{"formula": "6H-MoCr2Ba3O9", "case": "(10-12) slab, top layer a half-occupied layer of Ba, then BaO2, from the bulk band edges", "xc": "HSE", "ionization energy [eV]": 4.14}
{"formula": "Heusler InZrPd2", "case": "neutral missing Zr atom (V_Zr), Zr-rich", "xc": "r²SCAN", "defect formation energy without geometry optimisation [eV]": 2.76, "change in net magnetic moment [μ_B]": 0.0}
{"formula": "In2Cu2TeS3", "sg": "C2, #5", "case": "F substitutional on S (F_S), site 4c at 0.25 0.73 0.73, in the growth that favours it most", "xc": "r2SCAN with HSE06 band edges", "remark": "further charges may be stable", "formation energy (charge +1, Fermi level at VBM) [eV]": 0.33, "formation energy (charge -1, Fermi level at VBM) [eV]": 2.22}
{"formula": "GaMgF5", "sg": "C2221, #20", "case": "O substitutional on F (O_F), site 4a at 0.66 0 0", "xc": "r2SCAN with HSE06 band edges", "trap level Et − Ev (1+/0) [eV]": 1.80, "trap depth Ec − Et (1+/0) [eV]": 6.53, "trap level Et − Ev (0/1−) [eV]": 4.41, "trap depth Ec − Et (0/1−) [eV]": 3.93}
{"formula": "CuLaO2", "sg": "P63/mmc, #194", "case": "(10-12) slab, top layer a half-occupied layer of O, then a half-occupied layer of O and CuO", "xc": "r²SCAN", "surface energy γ [J m-2]": 0.86}
{"formula": "AuPdY2", "sg": "P21/m, #11", "case": "(001) slab, top layer Y, then Au", "xc": "r²SCAN", "work function [eV]": 2.63}
{"formula": "RuVAs", "sg": "F-43m, #216", "case": "Se substitutional on As (Se_As), in the growth that favours it most", "xc": "r2SCAN with HSE06 band edges", "remark": "further charges may be stable", "formation energy (charge +1, Fermi level at VBM) [eV]": 0.65, "formation energy (charge 0, Fermi level at VBM) [eV]": 1.81}
{"formula": "bismuth metasilicate", "sg": "Cmc21, #36", "case": "(100) slab, top layer a half-occupied layer of O, then Bi", "xc": "r²SCAN", "out-of-plane displacement of outer oxygen atoms (positive away from the slab centre) [Å]": -0.46}
{"formula": "Ag2GaAlSe4", "sg": "I-4", "case": "Ag on Ga's site", "xc": "r2SCAN+rVV10 with HSE06 band edges", "trap level Et − Ev (1−/2−) [eV]": 1.21, "trap depth Ec − Et (1−/2−) [eV]": 0.67}
{"formula": "ordered CdTe0.875Se0.125", "sg": "F-43m, #216", "case": "H interstitial defect (H_i)", "xc": "DD-RSH-CAM", "trap level Et − Ev (1+/1−) [eV]": 1.46, "trap depth Ec − Et (1+/1−) [eV]": 0.33}
{"formula": "zinc-blende boron monoarsenide", "case": "interstitial Co (Co_i) diffusion, q=+1, unpaired electrons: 2", "xc": "HSE", "E_mig for 3D diffusion [eV]": 1.99}
{"formula": "stannite-type HgCu2GeS4", "case": "(101) slab, top layer a half-occupied layer of Hg, then S, from the bulk band edges", "xc": "HSE", "ionization energy [eV]": 5.53}
{"formula": "WAcTmO6", "sg": "P312, #149", "case": "H interstitial defect (H_i), in the growth that favours it most", "xc": "r2SCAN with HSE06 band edges", "defect formation energy with EF halfway between the VBM and CBM [eV]": -0.24}
{"formula": "C40 chromium disilicide", "sg": "P6222, #180", "case": "(10-10) slab, top layer 2 Si, then Si, from the bulk band edges", "xc": "r²SCAN", "electron affinity (EA) [eV]": 3.98}
{"formula": "ordered Sr0.2Ca0.8O", "sg": "C2/m, #12", "case": "(101) slab, top layer SrCa4O5, then SrCa4O5, from the bulk band edges", "xc": "HSE", "ionization energy [eV]": 4.87}
{"formula": "ε-bismuth sesquioxide", "case": "N substitutional on O (N_O), site 8e at 0.13 0.06 0.83", "xc": "r2SCAN with HSE06 band edges", "E_ZPL (electron capture, initial charge 0) [eV]": 2.03, "lattice relaxation energy for electron capture by the 0 charge state [eV]": 0.82, "mean phonon energy Eph for capture of an electron by the 0 charge state [meV]": 38, "Huang–Rhys factor S (lower bound, electron capture, q = 0)": 21.3, "classical energy barrier to non-radiative electron capture by the defect in charge state 0 [eV]": 0.44, "luminescence band maximum for radiative capture of an electron by the defect with charge 0 [eV]": 1.21}